Calculated properties

When perovskite BaTiO3 with 2 Na for Ba and 2 Nb for Ti in 8 formula units (one quasi-random cell, stress-free, space group Cm) is calculated with r2SCAN+rVV10 (remark: not checked against measurements), the mean distance between sodium and its coordinating neighbours is 2.746 Å, the min. Na bond length is 2.574 Å, the effective coordination number (ECoN) of Na is 10.2, the maximum sodium offset with respect to its site in the ideal structure is 0.32 Å, the mean distance between barium and its coordinating neighbours is 2.822 Å and the min. Ba bond length is 2.731 Å.